With HSE06-D3(BJ)//r2SCAN+rVV10, we obtain for the reaction O-AlCl2* + H2O + H2O → O-AlCl(OH)* + HCl + H2O (co-reactant's ligand exchange; following O-H* + AlCl3 → O-AlCl2* + HCl; the grafted Al is bonded to one O and one OH of the surface) on α-cristobalite SiO2(101) with 4.9 single silanols per nm² (1.63 nm² cell) (remark: r2SCAN+rVV10 missed its lab check on barriers; a lower path may exist; the saddle covers only part of the step) an activation barrier from the adsorbed state of 1.48 eV, an apparent barrier referenced to separated reactants of -0.15 eV, an energy barrier of the reverse surface reaction, from adsorbed products of 0.48 eV and an overall energy barrier including desorption (largest rise from any state to a later one) of 1.82 eV.